Simulation summary

InY2C (R-3m) by DFT-HSE06 -> calculated electronic band gap 0.00 eV
AlNH2 (Cm) by RS-DDH -> calculated electronic band gap 6.64 eV
BaGe2O5 (barium digermanate) (P-1) by DFT-HSE06 -> calculated electronic band gap 4.07 eV
Cu4FeS4 (I-42m), uniaxial [001] strain of +2% by HISS -> calculated electronic band gap 0.00 eV
Ga2AgNaO4 (R-3m), m/n superlattice, m = 1, n = 1 by DFT-HSE06 -> calculated electronic band gap 1.49 eV
Hf3Ba4O10 (I4/mmm) by DFT-HSE06 -> calculated electronic band gap 5.18 eV
Sn2Pt3Ti3Si (P3m1) by DFT-HSE06 -> calculated electronic band gap 1.35 eV
HfTa2Si6 (C222) by DFT-HSE06 -> calculated electronic band gap 0.00 eV
InScGaAl2N5 (Cm) by DFT-HSE06 -> calculated electronic band gap 3.17 eV
Ga4AsSb3 (Pmm2) by r2SCAN+D4 -> calculated electronic band gap 0.35 eV; vs observed: GaAs0.25Sb0.75 (alloy, F-43m): band gap = 0.68 eV (polycrystal, 300 K, optical)
RbAs (Cmcm) by DFT-HSE06 -> calculated electronic band gap 0.00 eV
Li6As2O6SeS (R3) by DFT-HSE06 -> calculated electronic band gap 3.37 eV
ZrHfN2 (Pmmn) by HISS+SOC -> calculated electronic band gap 0.00 eV
HfTiSSe3 (P3m1), pressurized to 1.5 GPa by HSE12 (remark: doubtful) -> calculated electronic band gap 0.59 eV
KCaBr3 (potassium calcium bromide) (Cmcm), (001) in-plane biaxial strain of -2.25% by DFT-HSE06 -> calculated electronic band gap 5.71 eV
Ir3W (Pm-3m) by DFT-HSE06 -> calculated electronic band gap 0.00 eV